First-principles data

At the RPBE//r²SCAN+rVV10 level, the reaction CH3* + H* → CH4(g) (recombinative desorption) at two bonded surface atoms (Ga-CH3 and As-H) on otherwise bare GaAs (110) face strained +1.5% parallel to the surface (surface supercell of 1.39 nm²) (remark: not checked against measurements) shows a ΔE_rxn (separated products) of -0.65 eV, a ΔE_rxn (adsorbed products, before desorption) of -0.51 eV and a product desorption energy of -0.13 eV.
According to RPBE//rev-vdW-DF2, the reaction Ta(CH3)3(NH2)Cl2* → Ta(CH3)2(NH2)Cl2* + CH3* on N-terminated ε-TaN(10-11) (remark: this method puts whole depositions too far uphill; a bond is so stretched that an adsorbate may be little more than its pieces; a pose with a barely broken bond is lower) has an energy change of the surface reaction, each species adsorbed on its own of -1.96 eV.
At the HSE06-D3(BJ)//r²SCAN+rVV10 level, the reaction In(CH3)2* → InCH3* + CH3* (decomposition of an adsorbed fragment; the group's CH3 moves to a surface Ge atom that is three or more bonds from its site, and its In atom bonds to a surface Ge atom that is two bonds from its site) at the two atoms of one dimer (Ge-In(CH3)2 and Ge-CH3) on otherwise bare Si(001)-2×1 with a single-atomic-layer Ge termination (surface supercell of 2.36 nm²) (remark: not checked against measurements) shows an E_rxn to the product, at the best site located of -1.13 eV.
According to r²SCAN+rVV10//rev-vdW-DF2, the reaction Al(N(CH₃)₂)F* → AlF* + N(CH₃)₂* on Al-terminated D023-ZrAl₃(110) (remark: this method puts whole depositions too far uphill) has an energy change of the surface reaction, each species adsorbed on its own of 0.10 eV.